DFT results

rev-vdW-DF2//r²SCAN+rVV10 gives the reaction O-AlMe2* + MeNH2 → O-AlMe(NHMe)* + CH4 (co-reactant's ligand exchange; following O-H* + AlMe3 → O-AlMe2* + CH4; the grafted Al is bonded to one O and one OH of the surface) on α-cristobalite SiO₂(101) surface with 4.9 single silanol groups/nm² (cell area 1.63 nm²) (remark: not checked against measurements; includes a rearrangement of the surface) a ΔE_ads of the pre-reaction complex (negative when bound) of -1.14 eV.